Simulation summary

Rh5 W1 in P$\bar{6}$2m, no. 189 was studied in TM, where its E$_f$ equals -0.2 eV per atom.
Ag1 Ni1 in R$\bar{3}$m, no. 166 was studied in AM05, where its E$_f$ equals 0.2 eV per atom.
Ag4 Ca1 P2 in R$\bar{3}$m, no. 166 was studied in GGA-PBEsol, where its E$_f$ equals -0.3 eV per atom.
Bi1 Br6 Rb1 Sr1 in P312, no. 149 was studied in r²SCAN+D3(BJ) (remark: doubtful: it includes the strain energy of another functional's geometry), where its E$_f$ equals -1.8 eV per atom.